Simulation summary

Formula, System, Theory, Remark, Result
rock-salt BaO with 2 Ca for Ba in 16 formula units, "one quasi-random cell, stress-free, space group Fmm2", PBEsol, not checked against measurements, "lowest Γ-point optical phonon frequency (32-atom cell, no LO-TO splitting) 26 cm⁻¹; highest zone-centre optical phonon frequency in the 32-atom cell without LO-TO splitting 385 cm⁻¹"
perovskite (CaTiO₃)_8 containing 4 substitutional Pb at Ca positions, "single stress-free SQS cell, P42mc", PBEsol, not checked against measurements; functionals give different forms of the perovskite cell, "lowest Γ-point optical phonon frequency (40-atom cell, no LO-TO splitting) 51 cm⁻¹; highest zone-centre optical phonon frequency in the 40-atom cell without LO-TO splitting 839 cm⁻¹"
a (111) superlattice of perovskite BaTiO3 and CaTiO3, "1 and 1 cation planes in turn, stress-free, space group R3", PBEsol, not checked against measurements, "lowest Γ-point optical phonon frequency (40-atom cell, no LO-TO splitting) 100 cm⁻¹; highest zone-centre optical phonon frequency in the 40-atom cell without LO-TO splitting 792 cm⁻¹"
Sr-site co-doped Ruddlesden-Popper Sr₄Ti₃O₁₀ (2 La + 2 Na per 2-formula-unit cell), "lowest arrangement found, stress-free, space group Pc", PBEsol, not checked against measurements; the Ruddlesden-Popper cell can't hold tilts that may lower it; its symmetry isn't settled, "lowest Γ-point optical phonon frequency (34-atom cell, no LO-TO splitting) 21 cm⁻¹; highest zone-centre optical phonon frequency in the 34-atom cell without LO-TO splitting 829 cm⁻¹"